## rutile MgF2 [P42/mnm], Mo on Mg's site
r2SCAN results
remark: the spin is unsure
Mo local moment for q = +2 (PAW sphere): 1.75 Bohr magnetons
Mo local moment for q = +1 (PAW sphere): 2.65 Bohr magnetons
Mo local moment for q = 0 (PAW sphere): 1.79 Bohr magnetons
Mo local moment for q = -2 (PAW sphere): 3.46 Bohr magnetons

## clean (100) surface of MgO, surface O atom (bonded to 4 Mg, and to Mo of the adsorbate; 0.5 Å above the adsorbate-free surface's top heavy atom) beside intact adsorbed MoO2Cl2, coverage 0.71 per nm²
r2SCAN ΔSCF on r2SCAN+rVV10 geometries results
remark: its lab check passed, but had no case like this; a bond of the surface opens
O 1s core ionization energy (relative to the vacuum level of the surface with no adsorbate, calibrated using one experimental peak): 535.18 eV
binding energy offset of the oxygen 1s photoemission peak from the substrate's own peak: 1.31 eV
initial-state part of BE(O 1s) − BE(substrate O 1s): 2.05 eV
final-state contribution to the O 1s core-level shift relative to the substrate peak: -0.74 eV

## diffusion of the Sc self-interstitial along the coincidence interface of Al3Sc(111) with N-terminated WC-type TaN(0001), matched at 1:4 surface cells, rotated by 0°, TaN strained by -1.6% and -1.6%
r2SCAN results
remark: this method missed its lab check; an idealized interface; the defect's lowest form includes an antisite, and might come apart; the defect probably lies lower away from the interface
E_seg relative to the same defect in bulk Al3Sc (negative = bound): -2.06 eV

## 4H-SiC (P63mc) with B on 2.78% of the C sites (1.3×10²¹ cm⁻³), periodic array of neutral dopants, site beside 4 Si (quasi-cubic), at the undoped r2SCAN lattice, site symmetry 3m, no spin-orbit coupling
LAK on r2SCAN geometries results
remark: not checked against measurements; another form is close in energy, and other methods may prefer it; its carriers are neither clearly free nor bound
doping-induced energy shift of the lowest sublevel of the split minority-spin conduction band minimum: 0.064 eV
spectral weight carried by the lowest level split from the bottom of the conduction band, for minority spin: 86 %
doping-induced conduction-band-edge shift ΔE_c for the second-lowest split component (minority spin): 0.215 eV
minority-spin spectral weight of the second-lowest level of the split conduction band edge: 12 %

## O at the S position paired with a vacancy of S across the layer in a free-standing 2H-MoS2 monolayer
r2SCAN+rVV10 results
remark: not checked against measurements
pair binding energy (neutral pair from neutral constituents, energy released on pairing): 0.08 eV

## rutile GeO2 [No. 136], germanium monovacancy, charge -2, spin 1, about Ci symmetry, nucleus: O with 2 Ge at 1.90 Å, with the most spin, mean of 2 alike
HSE06 results
remark: the sign means little, as η is near 1
¹⁷O quadrupole coupling constant: -13.3 MHz
EFG asymmetry parameter η: 0.91

## amorphous SiO2 with 4.1 OH/nm², Mo(CO)6 adsorbed on a full inhibitor layer of butanoic acid (bound by nPrCOOH + OH* → C4H7O2* + H2O; 3.4 per nm²), 1.45 nm² cell
HSE06-D3(BJ)//r2SCAN+rVV10 results
remark: not checked against measurements; one patch of a glass that a learned potential made; the slab has a lower form
molecular ΔE_ads (negative for binding): -0.59 eV

## B_Si defect in the topmost plane of the Si-terminated (111) surface of NiSi2
r2SCAN+rVV10 on rescaled rev-vdW-DF2 geometries results
remark: the same calculation in rev-vdW-DF2 missed its lab check on pure metals
substitutional incorporation energy (B source: gaseous BH3 minus 3/2 H2, Si sink: crystalline Si): 0.21 eV
segregation energy relative to the equivalent site 4.6 Å below the surface (negative if this site is favored): -0.25 eV

## Si-terminated hexagonal MoSi2(10-11) with adsorbed SiCl2CH3
rev-vdW-DF2 results
nearest-neighbour distance from adsorbate Si to surface Si: 2.37 angstrom
C–H bond length in the adsorbate: 1.10 angstrom
C–Si bond length in the adsorbate: 1.86 angstrom
maximum Si–Cl bond distance in the adsorbate: 2.08 angstrom

## amorphous-phase In2O3, In atom (bonded to 5 O at 2.05 to 2.22 Å), defect-free, quenched sample 1
HSE06 on r2SCAN geometries results
remark: such values missed their lab check, which had only other elements; a learned potential made the glass
¹¹⁵In C_Q: 167 MHz

## the reaction Mo(C6H6)2* → Mo(cyclo[CCHCHCHCHCH])(C6H6)* + H* on Mo/N-terminated β-Mo2N(001)
harmonic transition-state theory on r2SCAN+rVV10//rev-vdW-DF2 results
remark: the same calculation in rev-vdW-DF2 missed its lab check on barriers
log10 of the forward rate constant in s⁻¹ at 200 °C: 11.1
log10 of the forward rate constant in s⁻¹ at 300 °C: 11.5
log10 of the forward rate constant in s⁻¹ at 400 °C: 11.7
300 °C reverse rate constant per site at unit coverages, log10(k/s⁻¹): -18.3
log10 of the reactive sticking coefficient at 300 °C: 0.0

## one F atom replacing one O atom in amorphous Ga-Zn oxide (Ga:Zn atomic ratio 1:1), at an O site originally bonded to Ga at 1.89 Å, Zn at 1.94 Å, Zn at 1.97 Å, Zn at 2.05 Å, Fermi level at the conduction band minimum, against ½F2 and ½O2
r2SCAN results
remark: a learned potential made the glass; not checked against measurements; one site in one model; includes a lasting rearrangement of the glass
formation energy at charge +1: -0.20 eV
formation energy at charge -1: 0.11 eV

## amorphous oxide of In and Ga in the atomic ratio 2:1, Ga atom (bonded to 4 O; 3.62 Å from the defect) at an O vacancy (charge 0; the missing O was bonded to 1 In and 2 Ga; nearest metals In at 1.7 Å, Ga at 1.8 Å, Ga at 2.5 Å, Ga at 3.3 Å and In at 3.4 Å)
r2SCAN results
remark: such values missed their lab check; a learned potential made the glass; includes a lasting rearrangement of the glass
C_Q (e²qQ/h) of ⁷¹Ga: 18.4 MHz
EFG asymmetry parameter η: 0.32

## amorphous oxide of In and Ga in the atomic ratio 1:1, O atom (bonded to 2 In and 1 Ga at 1.84 to 2.20 Å), defect-free, quenched sample 4
LAK on r2SCAN geometries results
remark: such values missed their lab check; a learned potential made the glass
¹⁷O quadrupole coupling C_Q (eQV_zz/h): 2.59 MHz

## clean (110) surface of tungsten, reaction [C5H7O2]* + Ru(tmm)(CO)3 → [C5H7O2]Ru(tmm)(CO)2* + CO (Ru(tmm)(CO)3 = tricarbonyl(trimethylenemethane)ruthenium) at a full inhibitor layer of acetylacetone (enol) (bound by Hacac → C5H7O2* + ½ H2; 2.7 per nm²), 1.48 nm² cell
rev-vdW-DF2//r2SCAN+rVV10 results
remark: not checked against measurements
reaction energy from the separated reactants to the adsorbed products: 0.91 eV
net reaction energy with reactants and products at infinite separation: 2.49 eV

## Si(100)-(2×1), with one OH and one H on each dimer, and every OH on the same side of the row, band of the umbrella of CH3 bonded to C (mixed with the wag of CH2 bonded to C and N; 3 modes per cell) at the reacting site after the step O-H* + Hf(NEtMe)4 → O-Hf(NEtMe)3* + HNEtMe, 1.2 nm² cell
PBEsol results
remark: the product may have lower forms
intensity-weighted centroid of the harmonic frequencies: 1331 cm-1

## the reaction Ir(C2H4)F5* → IrF5* + C2H4* on Al/Ir-terminated IrAl(110)
RPBE//rev-vdW-DF2 results
remark: this method puts whole depositions too far uphill
ΔE of reaction with adsorbates at infinite separation: -0.96 eV

## Si4O5N2-on-silicon system with (001) substrate orientation, Si atom (bonded to 1 O at 1.65 Å and 3 Si at 2.34 to 2.38 Å; 5.0 Å from the defect's centre; 2.3 Å into the Si from the interface) at interstitial H (charge 0; spin moment 1 μB; 0.4 Å into the Si from the interface) in a stack
r2SCAN ΔSCF on HSE06 geometries results
remark: atoms' shifts narrowly missed their lab check; one small model of the interface; the mean of any spin-split line; the frozen core made Si's shifts 12% too large in test molecules
binding-energy shift of the Si 2p photoemission line from its mean position in the defect-free Si interior: 0.53 eV

## C at the Σ11 (113)[1-10] symmetric tilt grain boundary in fcc Rh, interstitial, 2.78 solute atoms per nm²
r2SCAN + Landauer transport results
remark: this method missed its lab check on pure metals' clean boundaries
Δγ_GB (specific resistance change from the clean GB): 0.040 fΩ m²
area-specific resistance: 0.235 fΩ m²
average reflection probability R: 35.6 %
Landauer–Büttiker conductance per unit area: 1.519 ×10¹⁵ S/m²

## extra Mg atom in phosphosilicate glass with one P to eight Si, charge +2, Fermi level at mid-gap, mean over cells' lowest sites
r2SCAN results
remark: not checked against measurements; the glass is a bond-switching model
solution energy relative to bulk Mg: -0.55 eV
E_sol (ref. free Mg atom): -2.26 eV

## threefold-coordinated (sp²) amorphous BN, one He atom, at one cell's bottleneck, in a ring of 9 B and 9 N atoms, centred 2.19 Å from the nearest atom of the undisturbed glass, closest contact He to N 2.30 Å
transition-state theory on r2SCAN+rVV10 results
remark: not checked against measurements; the glass is a bond-switching model; uncertain by an order of magnitude or more; a real film may be far more permeable
base-10 logarithm of the gas permeability of that cell in mol/(m·s·Pa) at 25 °C in the dilute limit: -19.2
base-10 logarithm of the gas permeability of that cell in mol/(m·s·Pa) at 200 °C in the dilute limit: -16.9
base-10 logarithm of the gas permeability of that cell in mol/(m·s·Pa) at 400 °C in the dilute limit: -15.7

## amorphous Ta2O5 with 4.7 OH/nm², reaction [C2H5O]* + MoCl5 → Cl* + [C2H5O]MoCl4 at a full inhibitor layer of ethanol (bound by EtOH + OH* → C2H5O* + H2O; 4.7 per nm²), less one molecule per cell,, 1.27 nm² cell, gas at 10 Pa
transition-state theory on r2SCAN+rVV10 results
remark: not checked against measurements; from a constrained structure, not a true saddle; in the adsorbed product the ligand only bridges to the surface; one patch of a glass that a learned potential made; the separated products may be too high; the slab has a lower form; the top may be a constrained point on the way into the layer; with estimated vibrations
log10(net TOF / s⁻¹) at 250 °C, without competing reactions: 1.9
log10(net TOF / s⁻¹) at 400 °C, without competing reactions: 1.3
log10(net TOF / s⁻¹) at 550 °C, without competing reactions: 1.0

## amorphous mixed oxide of indium, gallium and zinc in the atomic proportions 4:2:3, hydroxyl's O at interstitial H (charge +1)
LAK ΔSCF on r2SCAN geometries results
remark: a learned potential made the glass; without the cell's charged background, about 0.2 eV higher per unit of positive charge; some sites aren't minima in HSE06; some sites include a lasting rearrangement of the glass
mean shift in O 1s core-electron binding energy (ΔCEBE) across 23 sites, measured from the oxygen average in the defect-free film: 1.51 eV
O 1s core-level binding energy shift relative to the O average in the defect-free film (minimum over 23 sites): 0.76 eV
maximum ΔE_B(O 1s) over 23 sites, referenced to the mean for O in the defect-free film: 2.13 eV
O 1s core-level binding energy shift relative to the O average in the defect-free film, averaged over the 6 sites bonded to 2 In and 1 Zn: 1.43 eV
avg. ΔBE(O 1s) (3 sites bonded to 3 In, vs. mean O BE of the defect-free film): 1.66 eV
O 1s core-level binding energy shift relative to the O average in the defect-free film, averaged over the 6 sites bonded to 1 In and 2 Zn: 1.72 eV

## SiN(CH3)2 adsorbed on the Mo(321) surface
r2SCAN+rVV10//rev-vdW-DF2 results
remark: the same calculation in rev-vdW-DF2 missed its lab check
energy of formation from CH4(g), NH3(g), SiH4(g) and H2(g): -0.94 eV

## gas-phase reaction Si(NMe2)3(NiPr2) → Si(NHiPr)(NMe2)3 + propene
PBE0-D3(BJ) results
remark: not checked against measurements
one-step activation enthalpy at 298 K: 285.7 kJ/mol
one-step activation entropy at 298 K and 1 bar: -6 J/(mol K)

## wurtzite GaN, substitutional iridium on the gallium site, net spin 0 μB at charge +2 and 1 μB at charge +1
HISS results
remark: such barriers missed their lab check, and real ones can be far lower
activation barrier for capture of an electron at charge +2, Marcus model: 1.12 eV
classical hole-capture energy barrier from the crossing of the configuration-coordinate curves, initial charge +1: 0.31 eV
Marcus hole-capture barrier, q = +1: 0.25 eV

## the gas-phase reaction TaBr4 → TaBr3 + Br
a collision-limit estimate on PBE0-D3(BJ) with Lindemann falloff results
remark: not checked against measurements; a ground state's spin is unsure
log10 of the upper limit to the rate constant in s⁻¹ at 300 °C in 100 Pa of N2: -16.9

## zinc-blende GaAs [No. 216], substitutional boron on the gallium site adjacent to interstitial hydrogen, charge -1, atom: B with 1 H at 1.20 Å and 3 As at 2.13 Å, part of the defect
r2SCAN ΔSCF results
remark: such values missed their lab check, which had only other elements; one k-point can split like atoms by about 0.3 eV
B 1s core-level shift with respect to B_Ga in the 0 charge state: -1.23 eV
initial-state contribution to the B 1s core-level shift relative to substitutional B on the Ga site in charge state 0: -1.45 eV
B 1s XPS shift due to final-state effects (referenced to boron substituting for gallium in the 0 charge state): 0.22 eV

## 2-atom Pt nucleus on a Ru(0001) substrate, lowest form found, unreacted with the surface
r2SCAN+rVV10 results
remark: this method missed its lab check
E_b/n relative to isolated adatoms (positive = attractive): 0.12 eV
dissociation energy for loss of one atom as an isolated adatom: 0.24 eV
E/atom above the bulk metal: 0.41 eV
average binding energy per atom of the supported cluster, free-atom reference (positive = bound): 5.70 eV

## pristine copper (111) substrate, N atom (bonded to 3 C, and to Cu of the surface) of intact adsorbed NMe3, coverage 1.14 per nm²
r2SCAN+rVV10 results
N–C bond length: 1.47 angstrom
length of the N-Cu bond to the substrate: 2.19 angstrom
vertical distance above the highest heavy atom of the adsorbate-free surface: 2.4 angstrom

## polar orthorhombic (space group No. 29) ZrO2 co-substituted with Y (3.12% of cation sites) and Sc (3.12% of cation sites) plus compensating O-site vacancies (1.56% of O sites), stress-free, one quasi-random Zr30YScO63 cell, single domain, axis 1 the long one and 3 along the polarization as counted from fluorite
LDA results
remark: not checked against measurements
piezoelectric tensor component e33: -1.60 C/m2
piezoelectric tensor component e31: -0.88 C/m2
piezoelectric tensor component e32: -1.51 C/m2
piezoelectric tensor component e15: -0.12 C/m2
piezoelectric tensor component e24: 0.78 C/m2

## ordered Si0.5Ge0.5 [No. 216], recoiling Ge atom, bonded to 4 Si, 144-atom cell at 0 K, kicked along [0.75 0.4 1], 54° from pointing at a bonded neighbour, on a line that passes 1.3 Å from the Ge atom 3.7 Å ahead, one trajectory after a recoil of 24.8 eV
r2SCAN molecular dynamics results
time of maximum E_pot: 120.8 fs
PKA displacement at the potential energy maximum: 5.81 angstrom
Ge–Ge distance of closest approach in the simulation cell: 1.97 angstrom
d_min(Ge–Si) reached in the cell: 1.91 angstrom
Si–Si distance of closest approach in the simulation cell: 2.13 angstrom